Calculated properties

Task: estimate the harmonic transition-state theory on r2SCAN+rVV10//rev-vdW-DF2 result for the surface reaction CH2C(CH)CH2* + O* ⟶ CH2C(C)CH2* + OH* on the Ru(10-15) slab (remark: the same calculation in rev-vdW-DF2 missed its lab check on barriers).
Answer: log10 of the forward rate constant in s⁻¹ at 200 °C, per site at unit coverages -4.0, log10 of the forward rate constant in s⁻¹ at 300 °C, per site at unit coverages -1.0, log10 of the forward rate constant in s⁻¹ at 400 °C, per site at unit coverages 1.2 and log10 of the backward rate constant in site⁻¹ s⁻¹ at 300 °C and unit coverages -4.1

Q: What does harmonic transition-state theory on rev-vdW-DF2 give for the reaction RhO(EtCp)* → Rh(EtCp)* + O* on Rh(211) (remark: this method missed its lab check on barriers; a bond is so stretched that an adsorbate may be little more than its pieces; the barrier may be far too high, as the path may not begin at the reactant's lowest pose)?
A: The 200 °C forward rate constant, log10(k/s⁻¹) is 6.9, the 300 °C forward rate constant, log10(k/s⁻¹) is 7.9 and the 400 °C forward rate constant, log10(k/s⁻¹) is 8.7.

Q: What does harmonic transition-state theory on rev-vdW-DF2 give for Mo(C2H5)Cl3* dissociation into MoCl3* and C2H5* on Mo(110) (remark: this method missed its lab check on barriers; a bond is so stretched that an adsorbate may be little more than its pieces; only an estimate, as no saddle converged)?
A: The 200 °C forward rate constant, log10(k/s⁻¹) is 10.7, the 300 °C forward rate constant, log10(k/s⁻¹) is 11.1 and the 400 °C forward rate constant, log10(k/s⁻¹) is 11.5.

Q: What does harmonic transition-state theory on optB88-vdW//rev-vdW-DF2 give for the surface reaction CCHCH2CHCCH2CH2CO* + O* ⟶ CCHCH2CHCCHCH2CO* + OH* on the Ir(111) slab (remark: the same calculation in rev-vdW-DF2 missed its lab check on barriers)?
A: The log10 of the forward rate constant in s⁻¹ at 200 °C, per site at unit coverages is -0.3, the log10 of the forward rate constant in s⁻¹ at 300 °C, per site at unit coverages is 2.0, the log10 of the forward rate constant in s⁻¹ at 400 °C, per site at unit coverages is 3.7 and the log10 of the backward rate constant in site⁻¹ s⁻¹ at 300 °C and unit coverages is 3.8.

Task: estimate the harmonic transition-state theory on rev-vdW-DF2 result for the reaction dmap* + CH3OH* → Hdmap* + CH3O* on Ni(111) (Hdmap: 1-dimethylamino-2-propanol, dmap: 1-dimethylamino-2-propoxide) (remark: this method missed its lab check on barriers).
Answer: log10 of the forward rate constant in s⁻¹ at 200 °C, per site at unit coverages 7.7, log10 of the forward rate constant in s⁻¹ at 300 °C, per site at unit coverages 8.4, log10 of the forward rate constant in s⁻¹ at 400 °C, per site at unit coverages 8.9 and log10 of the backward rate constant in site⁻¹ s⁻¹ at 300 °C and unit coverages 10.3